According to GGA-PBEsol, V at the coincidence interface of Cu(111) with bcc Ta(110) (one solute atom per 0.78 nm², matched at 14:10 surface cells, rotated by 10.2°, Ta strained by 3.1% and -2.7%) (remark: the same calculation in r2SCAN missed its lab check; an idealized interface, with no sites tried inside the Ta; the conductor would break within itself first) has a Rice-Wang change in the work of separation per solute atom (negative if embrittling) (solute on the Cu fracture surface) of 0.51 eV.
According to rev-vdW-DF2, Cl impurity at the coincidence-matched Mo(110)/bilayer-graphene heterointerface (one solute atom per 1.12 nm², matched at 16:22 surface cells, rotated by 6.2°, graphene strained by -0.1% and -2.6%) (remark: the same calculation in r2SCAN missed its lab check; an idealized interface, with no sites tried inside the graphene; a lower, rearranged form isn't counted) has a Rice-Wang change in the work of separation per solute atom (negative if embrittling) (solute on the Mo fracture surface) of -2.56 eV.
At the r²SCAN level, Ru solute at the Σ5(310)[001] STGB in bcc W (one solute atom per 0.79 nm²) (remark: only its sign was checked against measurements) shows a Rice-Wang change in the work of separation per solute atom (negative if embrittling) (solute left where the cleavage finds it) of -0.49 eV and a change in the work of separation per area (solute left where the cleavage finds it) of -0.10 J/m².
At the RPBE level, Ni solute at the (10$\bar{1}$3)[1$\bar{2}$10] symmetrical tilt grain boundary in hcp Ru (one solute atom per 0.67 nm²) (remark: only its sign in r2SCAN was checked against measurements) shows a Rice-Wang change in the work of separation per solute atom (negative if embrittling) (solute left where the cleavage finds it) of -0.25 eV.